[r²SCAN molecular dynamics] (2×1)-reconstructed Si0.5Ge0.5(100) surface with every dimer atom capped by a single Cl, one impact of a neutral 15 eV Ar atom, incident along the normal, aimed at a point 0.1 Å from the middle of the widest gap between the top atoms, on a line that passes 1.85 Å from Ge 1.2 Å below the top and 0.23 Å from Ge 2.5 Å below the top, slab at 0 K (remark: not checked against measurements; one trajectory, not a mean): reflected Ar kinetic energy = 3.22 eV, retained energy fraction of reflected Ar = 21.5 %, exit angle of the scattered Ar from the surface normal = 6 deg, deflection angle of the reflected Ar from its incoming direction = 174 deg